Simulation summary

Formula; System; Functional; Remark; Initial-state ΔBE(O 1s) vs. the O mean in the defect-free film [eV]; Initial-state O 1s core-level shift (CLS) from the same atom's binding energy in the pristine structure [eV]
amorphous phase of InGaZnO4 (270 K/ps quench); "O atom (bonded to 1 Ga and 2 Zn; 2.60 Å from the defect) at interstitial H (charge -1; as H on metal; nearest metals Zn at 1.6 Å, In at 1.8 Å, Ga at 2.5 Å, Zn at 3.0 Å and In at 3.2 Å)"; r2SCAN; "not checked against measurements; a learned potential made the glass; usually not the lowest form at this charge; without the cell's charged background, about 0.2 eV higher per unit of positive charge; with the core hole its sign may differ"; -0.34; -0.15